Computed values

| compound | case | method | remark | activation energy of the reverse reaction from the separately adsorbed products [eV] | ΔΔE_TS (covered − clean, each vs. gas phase) [eV] |
|---|---|---|---|---|---|
| N2H4* dissociation to 2 NH2* on Mo(110) pre-covered with 8.9 Cl atoms/nm² | in-plane cell area 1.12 nm² | RPBE//rev-vdW-DF2 | the layer rearranges into a higher form than its reference, and a lower one may exist | 2.47 | 2.21 |
| reaction RuF* → Ru* + F* on Ru(0001) precovered with 7.9 SiF per nm² | in-plane cell area 1.02 nm² | optB88-vdW//rev-vdW-DF2 | the same calculation in rev-vdW-DF2 missed its lab check on clean surfaces' barriers; the layer has a lower arrangement that the search missed; the barrier may be too high, as the path starts above the reactants' lowest state; counts from the reactant's rearranged layer; the top may be too high, as its layer is in a higher form than the reactant's; the search may have missed a lower arrangement of the layer; a lower path, on which other bonds change too, may exist | 1.85 | 1.12 |